When the band of the Si-O stretch of OH bonded to Si (mixed with the symmetric Si-O stretch of OH bonded to Si; motion of the slab's own bonds; the 3rd highest in wavenumber of 3 such; one mode per cell) at the reacting site after the step O-H* + SiMe3Cl → O-SiMe3* + HCl on a-SiO2 with 4.1 surface OH sites per nm² (computational cell 1.5 nm² in area) is calculated with GGA-PBEsol (remark: one small patch, and a learned potential made the glass; the product may have lower forms), the mean length of the stretching bonds is 1.642 Å.